Calculated properties

Crystal, Space group, Theory, Result, measured
BiSbTe₃, P2/m, HSE06, calculated energy gap 0.63 eV, -
InAsSe, Pnma, r2SCAN+rVV10, bulk modulus B 23 GPa, -
gamma-In2Se3, P61, Boltzmann equation in r2SCAN+rVV10, "off-diagonal share of the lattice thermal conductivity at room temperature from r2SCAN Boltzmann transport 12.08 %; ratio of largest to smallest principal lattice thermal conductivity at room temperature from the phonon Boltzmann equation at the r²SCAN level 1.02; lattice thermal conductivity along the least conductive direction at room temperature (BTE, r2SCAN) 1.26 W/(m K); mean ratio of phonon line width to phonon frequency at room temperature (DFT-BTE, r2SCAN) 3.01 %; orientation-averaged phonon thermal conductivity at room temperature from r²SCAN Boltzmann transport calculations 1.27 W/(m K)", "In2Se3 (α1, hexagonal): thermal conductivity 1.05 W/(m K) (300 K, lattice part)"
PbCu₂O₂, C2/c, r2SCAN+U, r2SCAN+U BTE 4ph share of heat-carrying phonon scattering at room temperature 24.3 %, -
ordered Hf₀.₈₇₅Ti₀.₁₂₅O₂, P1̄, r2SCANh, calculated energy gap including spin-orbit interaction 4.26 eV; crystallographic density D_x 9.53 g/cm³; energy relative to competing phases 17 meV atom⁻¹, -
Cu₂MgSiSe₃S, Cm, HSE06, calculated energy gap 2.22 eV, -
Sn₂Sb₂Te₅, P3̄m1, r2SCAN+rVV10, crystallographic density D_x 6.39 g/cm³; energy relative to competing phases 2 meV atom⁻¹; energy of cohesion 2.98 eV atom⁻¹, -
Hf₃Mn₂Ga₆, Pmmn, r2SCAN, site magnetic moment (max.) 3.32 μ_B; J_s 0.00 T; spin polarization ratio at the Fermi energy (absolute value) 0.00 %; energy gain of the FM state over the most stable alternative spin configuration -40 meV per magnetic atom, -
Ca₆MnSc(BO₃)₆, P1̄, r2SCAN+U, formation energy per atom -3.10 eV atom⁻¹, -
MgGaAlTe₄(110) slab, I4̄, r2SCAN, E_surf 0.43 J m⁻², -
Sc₂SeS₂, Immm, "AMSET without the carriers' screening of phonons (r2SCAN's bands fitted to HSE06's, with spin-orbit coupling)", "relative contribution of polar optical phonons to hole scattering in the pure crystal at 600 K 98 %; p-type power factor anisotropy at 600 K (AMSET, best-axis peak over worst-axis value at the same doping) 3.5; peak thermoelectric power factor (PF) for holes along the most favorable axis calculated with AMSET at 600 K 14.9 μW/(cm K²); hole conductivity σ_p from AMSET (10¹⁹ holes/cm³, 600 K) 27 S/cm; hole drift mobility μ computed using AMSET at a carrier density of 10¹⁹ cm⁻³ and 600 K 17 cm² V⁻¹ s⁻¹", -
AgFeCl₅(11̄0) slab, C2/c, r2SCAN+rVV10, ionization potential (IP) 7.58 eV, -